DFT results

Q: What does r2SCAN+rVV10 give for a C atom (in C9H17N2O3Zr; bonded to 2 H, N and O) of the adsorbed product of the step O-Zr(C5H5)(NMe2)2* + O3 → O-Zr(C5H5)(NMe2)(NMeCH2-OOOH)* (earlier: ZrCp(NMe2)3 binds at O-H and loses NMe2 as HNMe2) on α-cristobalite SiO2(101) slab with single (Q3) silanols at a coverage of 4.9 nm⁻² (coverage 0.61 per nm²) (remark: the product may have lower forms)?
A: The d(C–H) is 1.10 Å, the d(C–N) is 1.42 Å, the d(C–O) is 1.45 Å and the z coordinate relative to the highest non-hydrogen atom of the slab without adsorbate is 1.4 Å.